DFT results

With HSE06 ΔSCF, we obtain for a Si atom (bonded to 1 O at 1.65 Å and 3 Si at 2.35 to 2.47 Å; 1.2 Å into the Si from the interface) in a stack of SiO2/Si(001) interface (remark: atoms' shifts narrowly missed their lab check; one small model of the interface; the frozen core made Si's shifts 12% too large in test molecules) a core-level Si 2p binding-energy shift (relative to the mean line inside the Si) of 1.09 eV.

Calculations on H_{i} in HfSiO4 (hafnium silicate) (space group I41/amd) (charge -1, atom: Si with 1 H at 1.60 Å and 4 O at 1.66 to 1.72 Å, 1.6 Å from the defect) with r2SCAN ΔSCF (remark: such values missed their lab check; the frozen core may make Si's shifts 10 to 20% too large) yield a core-level Si 2p binding-energy shift (relative to the perfect crystal) of -0.67 eV, an initial-state part of the Si 2p shift (relative to the perfect crystal) of -0.39 eV and a final-state (screening) part of the Si 2p shift (relative to the perfect crystal) of -0.28 eV.

With PBEsol ΔSCF on HSE06 geometries, we obtain for a Si atom (bonded to 3 O at 1.61 to 1.68 Å and 1 Si at 2.36 Å; 1.4 Å from the defect's centre; 1.3 Å into the amorphous SiO2 from the SiO2/HfO2 interface nearest the channel's upper face) at an O vacancy (charge 0; 1.6 Å into the amorphous SiO2 from the SiO2/HfO2 interface nearest the channel's upper face) in a stack of HfO2/SiO2/Si(110) (remark: atoms' shifts narrowly missed their lab check; one small model of the interface; the frozen core made Si's shifts 12% too large in test molecules; includes this model's interface dipole) a core-level Si 2p binding-energy shift (relative to the mean line inside the Si without the defect) of 2.64 eV, an initial-state part of the Si 2p shift (relative to the mean line inside the Si without the defect) of 1.16 eV and a final-state (screening) part of the Si 2p shift (relative to the mean line inside the Si without the defect) of 1.48 eV.

Calculations on a Si atom (bonded to 1 H at 1.48 Å and 3 Si at 2.31 to 2.34 Å; bonded to the added H; 5.4 Å into the Si from the interface) at a Si vacancy with added 2 H (charge -1; spin moment 1 μB; 4.3 Å into the Si from the interface) in a stack of Si3N4/Si(001) interface with PBEsol ΔSCF on HSE06 geometries (remark: atoms' shifts narrowly missed their lab check; one small model of the interface; the mean of any spin-split line; the frozen core made Si's shifts 12% too large in test molecules) yield a core-level Si 2p binding-energy shift (relative to the mean line inside the Si without the defect) of -0.43 eV.

With HSE06 ΔSCF on r2SCAN geometries, we obtain for Si on Zn's site next to Sn on Zn's site in wurtzite ZnO (space group P63mc) (charge +2, atom: Si with 4 O at 1.62 to 1.67 Å, part of the defect) (remark: such values missed their lab check; the frozen core may make Si's shifts 10 to 20% too large) a core-level Si 2p binding-energy shift (relative to Si on Zn's site at charge +2) of -0.30 eV.

With r2SCAN ΔSCF, we obtain for interstitial H next to interstitial O in zinc-blende SiGe (space group F-43m) (an ordered alloy, charge -1, atom: Si with 1 H at 1.59 Å, 1 O at 1.64 Å and 3 Ge at 2.36 to 2.58 Å, 1.6 Å from the defect) (remark: such values missed their lab check; one k-point can split like atoms by about 0.3 eV; the frozen core may make Si's shifts 10 to 20% too large; it gave Si-H's shift the wrong sign) a core-level Si 2p binding-energy shift (relative to the perfect crystal) of -0.18 eV.

Calculations on Pt on Si's site in diamond cubic Si (space group Fd-3m) (charge 0, atom: Si with 3 Si at 2.33 to 2.34 Å and 1 Pt at 2.35 Å, 2.3 Å from the defect) with PBEsol ΔSCF on r2SCAN geometries (remark: such values missed their lab check; the ground state's spin is unsure; one k-point can split like atoms by about 0.3 eV; the frozen core may make Si's shifts 10 to 20% too large) yield a core-level Si 2p binding-energy shift (relative to the perfect crystal) of -0.60 eV.

With PBEsol ΔSCF on r2SCAN geometries, we obtain for the Si_{Ga}–H_{i} pair in CuAu-I ordered InGaAs2 (In and Ga in alternate (001) planes (the real alloy is mostly random), charge 0, atom: Si with 1 H at 1.52 Å and 4 As at 2.38 to 2.95 Å, part of the defect) (remark: such values missed their lab check; one k-point can split like atoms by about 0.3 eV; the frozen core may make Si's shifts 10 to 20% too large) a core-level Si 2p binding-energy shift (relative to Si on Ga's site at charge +1) of -0.66 eV.